DFT results

crystal & system & method & remark & result \\
\hline
bare W(110) surface & reaction C8H10N* + H2O → PhNMe2 + OH* at a full inhibitor layer of N,N-dimethylaniline (bound by PhNMe2 → C8H10N* + ½ H2; 2.0 per nm²), 1.48 nm² periodic slab model & optB88-vdW//r2SCAN+rVV10 & r2SCAN+rVV10 missed its lab check on layers' densities and losses; a higher saddle may lie on the way; a lower path may exist & barrier height measured from the adsorbed state 1.37 eV; transition-state energy relative to the separated reactants 1.08 eV \\
(0001)-oriented Ru with a (2×2) superstructure of hcp-bound O (one O per four surface Ru atoms) & tetrakis(dimethylamido)hafnium adsorbed on a full inhibitor layer of (dimethylamino)trimethylsilane (bound by SiMe3(NMe2) → SiC3H9* + C2H6N*; 1.1 per nm²), 1.76 nm² periodic slab model & rev-vdW-DF2//r2SCAN+rVV10 & not checked against measurements & ΔE$_{ads}$ for the molecularly adsorbed state (negative = stable) -0.85 eV \\
amorphous HfO$_2$ with 6.7×10¹⁴ OH/cm² & reaction MoOCl4 → MoOCl3* + Cl*, 1.19 nm² periodic slab model & r2SCAN+rVV10 & not checked against measurements; one patch of a glass that a learned potential made; other bonds change too & ΔE, separated reactants → adsorbed products, annealed surface -2.38 eV \\
methylated amorphous SiO2 (a model of SiOCH), with 2.8 Si-CH3 and 1.4 OH per nm², carrying the product of O-H* + CoCp2 → O-Co(C5H5)* + CpH & H2 adsorbed, 1.45 nm² cell & optB88-vdW//r2SCAN+rVV10 & not checked against measurements; one patch of a glass that a learned potential made; the precursor's own reaction is doubtful; the slab may have a lower form & ΔE$_{ads}$ for the molecularly adsorbed state (negative = stable) -0.64 eV \\
clean TiN (100) facet & reaction [C4H9S]* + ZrCl4 → Cl* + [C4H9S]ZrCl3 at a full inhibitor layer of butanethiol (bound by BuSH → C4H9S* + ½ H2; 5.6 per nm²), lateral cell area 1.78 nm², under 10 Pa of gas & transition-state theory on rev-vdW-DF2//r2SCAN+rVV10 & not checked against measurements; from a constrained structure, not a true saddle; the reference layer relaxed to a lower form; the top may be a constrained point on the way into the layer; with estimated vibrations & common logarithm of the forward reaction rate coefficient (per second, from the adsorbed state) at 250 °C -16.6; log10 of the reactive sticking probability at 250 °C -31.3 \\
bare Cu(111) surface & reaction C8H20NSi* + H2O → SiMe2(nBu)(NMe2) + OH* at a full inhibitor layer of butyl(dimethylamino)dimethylsilane (bound by SiMe2(nBu)(NMe2) → SiC8H20N* + ½ H2; 1.3 per nm²), 1.48 nm² periodic slab model & r2SCAN+rVV10 & this method missed its lab check on layers' densities and losses & barrier height measured from the adsorbed state 1.18 eV; transition-state energy relative to the separated reactants 0.74 eV; energy change of reaction from isolated reactants to adsorbed products -0.67 eV; net reaction energy with reactants and products at infinite separation 0.53 eV; desorption energy E$_{des}$ of the gas-phase product 1.20 eV \\